Experimentally, unstrained GaN (wurtzite, P63mc) has a band gap of 3.4 eV (at Γ). When α-gallium nitride (uniaxial strain ∥ [11-20]: +1.5%, transverse dimensions constant) is calculated with GW (G0W0 from PBE), the theoretical band gap is 2.88 eV.